{"formula": "Hf₂TiC₂N", "sg": "P3m1", "xc": "PET-MAD-S 1.6 (machine-learned potential)", "shear modulus (Hill average) [GPa]": 173.3, "Young's modulus (Hill average) [GPa]": 416.9, "elastic constant C11 [GPa]": 463.0, "elastic constant C12 [GPa]": 121.7, "elastic constant C13 [GPa]": 125.2, "elastic constant C33 [GPa]": 435.8}